First-principles data

| Compound | Space group | System | Theory | Remark | Result |
|---|---|---|---|---|---|
| diamond cubic Si | Fd3̄m, no. 227 | (Fᵢ–Cᵢ) defect complex, charge 0, Cs symmetry, local vibrational mode: the 3rd highest of 3, mainly a stretch of Si-F | HSE06 at r2SCAN's lattice | - | harmonic wavenumber for a supercell of 64 lattice sites with single-k-point sampling 723 cm^-1 |
| amorphous SiO₂ with 4.1 OH/nm² | - | band of the rock of SiH3 bonded to O (2 modes per cell) at the reacting site before the step O-H* + O-SiH3* → (O)2SiH2* + H2 (earlier: SiH3(NiPr2) binds at O-H and loses NiPr2 as HNiPr2), 1.5 nm² supercell | GGA-PBEsol | such values missed their lab check in r2SCAN+rVV10; one small patch, and a learned potential made the glass; less sure, as it couples to atoms that were held | harmonic vibrational frequency (intensity-weighted average) 702 cm^-1 |